Computed values

Within r2SCAN+rVV10, ZrTe$_4$ (P2$_1$/m) (temperature: 300) is found to have a lattice thermal conductivity κ$_L$ in the c direction at room temperature from the phonon BTE with the r2SCAN functional of 1.34 W/(m K).

CaZnO$_2$ (Pmc2$_1$) was studied in G0W0 with spin-orbit coupling, where its calculated E$_{gap}$ equals 4.07 eV.

TlNbO$_4$ (P2/c) was studied in r2SCAN meta-GGA, where its modulus of elasticity in shear equals 49 GPa and its Young modulus equals 132 GPa.

Within Meep, on r2SCAN, ScZrRu$_2$ (Fm-3m) (gap: HSE06, wavelength: 365, period: 100, width: 30, height: 200) (remark: a lower bound) is found to have a wire grid polarizer contrast ratio at 365 nm of 67.1 dB.

Within Boltzmann equation in the hybrid HSE06, Mg$_6$Te$_5$Se (C2/m) is found to have a mean relative phonon linewidth at room temperature (BTE, HSE06) of 10.30 %.

Ba$_6$Sr$_2$Ni (Fm-3m) was studied in r2SCAN meta-GGA, where its calculated E$_{gap}$ equals 0.00 eV.

Within r2SCAN, intrinsic part, bands filled at 300 K, PdAu (I4$_1$/amd) is found to have an intrinsic spin Hall conductivity calculated with r²SCAN of 493 ħ/e S/cm and a r2SCAN spin Hall conductivity with spin polarization parallel to the spin current of 11 ħ/e S/cm.

Within HSE06 hybrid DFT, Ag$_2$CuSbSe$_4$ (I-42m) is found to have a calculated E$_{gap}$ of 0.00 eV.

Within r2SCAN meta-GGA, a LuMn$_3$B$_2$(11-21) slab (P6/mmm) is found to have a surface formation energy of 2.23 J/m2.

Within r2SCAN meta-GGA, an inverse perovskite Sc$_3$InC(210) slab is found to have a surface formation energy of 1.99 J/m2.

Li$_{11}$TiBi$_5$ (Cm) was studied in r2SCAN meta-GGA, where its electronic dielectric constant equals 11.87, its lowest zone-center optical phonon frequency equals 46 cm-1, its ω$_{max}$(Γ) with LO–TO splitting equals 392 cm-1 and its mean wavenumber of the polar vibrational modes equals 118 cm-1.

RaCu(AsO$_4$)F (P2$_1$2$_1$2$_1$) was studied in r2SCAN+U (remark: the magnetic order is undecided), where its net magnetization equals 0.12 μB per atom.

Sc4GeS2 (I4/mmm) was studied in r2SCAN meta-GGA, where its modulus of elasticity in shear equals 50 GPa and its Young modulus equals 125 GPa.

TlP$_5$ (Pmc2$_1$) was studied in r2SCAN meta-GGA, where its net magnetization equals 0.00 μB per atom.

Cu3Au-type PdCu$_3$ was studied in G0W0@r2SCAN, where its excited-electron lifetime at 2 eV from one-shot GW equals 14.2 fs, its electron λ$_{inel}$ (2 eV, G₀W₀) equals 16.4 nm, its electron λ$_{inel}$ (5 eV, G₀W₀) equals 2.8 nm, its hot-hole lifetime at 2 eV (G0W0) equals 5.2 fs and its hot-hole inelastic mean free path λ$_h$ at 2 eV from one-shot GW equals 1.06 nm.

As measured, SnS2 (CdI2 type, P-3m1) has a smallest direct gap of 2.88 eV (single crystal, forbidden direct transitions, optical absorption). SnS2 (R-3m) was studied in HSE06 hybrid DFT, where its calculated E$_g$^dir equals 2.50 eV.

Within the tool for HSE06 with many-body dispersion, HfSeI (Pmmn) (scheme: MBD-FI, parts: layers) is found to have a HSE06 exfoliation energy without dispersion correction of -2.5 meV/Å².

Sr$_3$Zn$_3$Al (Cmcm) was studied in r2SCAN meta-GGA, where its net magnetization equals 0.00 μB per atom.

Within r2SCAN meta-GGA, a Sr$_2$Al$_7$Ge(100) slab (P4mm) is found to have a surface formation energy of 0.78 J/m2.

Within r2SCAN+rVV10, without spin-orbit coupling, over all directions, Li$_2$CdGeO$_4$ (Pmn2$_1$) is found to have an effective mass of electrons of 0.37 m_e.

ordered Mg$_{0.5}$Zn$_{0.5}$S (Pna2$_1$) was studied in r2SCAN+rVV10, where its ρ$_{calc}$ equals 3.05 g/cc, its E$_{compound}$ − E$_{competing}$ phases equals 38 meV/atom and its cohesive energy (E$_{coh}$) equals 3.71 eV atom⁻¹.

SrGa2Ge2O8 (P21/c) was studied in HSE06 hybrid DFT, where its net magnetization equals 0.00 μB per atom.

Within r2SCAN+rVV10, a RbKTe(101) slab (P4/nmm) is found to have a surface formation energy of 0.24 J/m2.

a CaGaSn(10-14) slab (P6$_3$/mmc) was studied in r2SCAN+rVV10, where its workfunction equals 4.10 eV.